K2(N3)Br(10-14) (R-3m); r²SCAN (remark: on (10−14), nearest to N); DFT-r2SCAN reaction barrier for H2 dissociation starting from the free molecule and clean surface: 1.617 eV; r2SCAN E_act for H2_ads dissociation: 1.67 eV; transition-state energy ETS for dissociative adsorption of H2 (r²SCAN): 1.62 eV